formula, space group, system, method, remark, result
HCO adsorbed on the Ru(0001) surface precovered with 11.8 × 10^14 F atoms/cm², -, supercell area of 1.02 nm², optB88-vdW//rev-vdW-DF2, the same calculation in rev-vdW-DF2 missed its lab check on clean surfaces, "formation energy (against CH4(g), H2O(g) and H2(g)) 2.02 eV"
interstitial H near the interface of Si3N4 on Si(001), -, "1.5 Å into the amorphous Si3N4 from interface 2, bonded to 1 N at charge +1, bonded to 1 Si at charge -1, Fermi level at the VBM of Si, against H2 molecules", r2SCAN, one site in one model; its depth differs with its charge; not checked against measurements, formation energy (charge -1) 1.22 eV
CH₃CCHC(CH₂)O adsorbed on η2-CuAl(001) terminated by Al and Cu (axes b < c < a), -, -, rev-vdW-DF2, this method missed its lab check, "formation energy (against CH4(g), H2O(g) and H2(g)) 3.87 eV"
adsorbed Mo[(CH₃)₃CN]2 on the silicon-terminated (110) surface of Mo₅Si₃, -, -, RPBE//rev-vdW-DF2, the same calculation in rev-vdW-DF2 missed its lab check, "formation energy (against Mo(s), CH4(g), NH3(g) and H2(g)) 8.11 eV"
O interstitial near the amorphous Al₂O₃/amorphous In₃GaZn₂O₈ interface, -, "3.4 Å into the amorphous In3GaZn2O8 from interface 2, bonded to 1 In + 1 O + 1 Zn at charge 0, bonded to 1 In + 2 Zn at charge -2, Fermi level at the VBM of amorphous In3GaZn2O8, against O2 molecules", HSE06, one site in one model; the defect moves or rebonds away from this site; not converged with the cell's size; its depth differs with its charge; not checked against measurements, formation energy (charge -2) 3.38 eV
fluorine substituting for oxygen in amorphous indium gallium oxide with In:Ga = 3:1, -, "O site with Ga–O = 1.95 Å and In–O = 2.14, 2.26, 2.45 Å before defect formation, E_F = E_CBM, chemical potentials from ½F₂ and ½O₂", HSE06 (relaxed in HSE06), a learned potential made the glass; not checked against measurements; one site in one model; includes a lasting rearrangement of the glass, formation energy (charge +1) -1.24 eV
CH₂C on Al-terminated NiAl(100), -, -, RPBE//rev-vdW-DF2, the same calculation in rev-vdW-DF2 missed its lab check, formation energy (against CH4(g) and H2(g)) 2.59 eV
SiO₂/Si(111) interface with a nearby oxygen vacancy, -, "3.3 Å from interface 1 on the amorphous SiO₂ side, bonded to 2 Si atoms, E_F at the valence-band top of Si, relative to molecular O₂", r2SCAN, one site in one model; not checked against measurements, formation energy (charge 0) 5.06 eV
Sn on Ga's site near the interface of amorphous SiO2 on amorphous InGaZnO4 (model 2), -, "3.5 Å into the amorphous InGaZnO4 from interface 1, at a site bonded to 4 O, Fermi level at the VBM of amorphous InGaZnO4, against grey Sn and α-Ga", HISS, one site in one model; a hybrid's energy for a metal is a doubtful reference; not checked against measurements, formation energy (charge +1) -1.04 eV
TiC (titanium carbide), "Fm-3m, no. 225", neutral V_Ti center, optB86b-vdW on r2SCAN geometries, not checked against measurements; the vacancy reconstructs, formation energy (against bulk Ti) 6.28 eV
CH3CHI adsorbed on Mo(110) precovered with 10.7 O per nm², -, 1.12 nm² cell, r2SCAN+rVV10//rev-vdW-DF2, "the same calculation in rev-vdW-DF2 missed its lab check on clean surfaces; the layer rearranges into a higher form than its reference, and a lower one may exist; an adsorbed state may be short-lived; the layer has a lower arrangement that the search missed", "formation energy (against CH4(g), HI(g) and H2(g)) 0.85 eV"
OH adsorbed on the Rh(100) surface, -, -, RPBE//rev-vdW-DF2, the same calculation in rev-vdW-DF2 missed its lab check, formation energy (against H2O(g) and H2(g)) 0.13 eV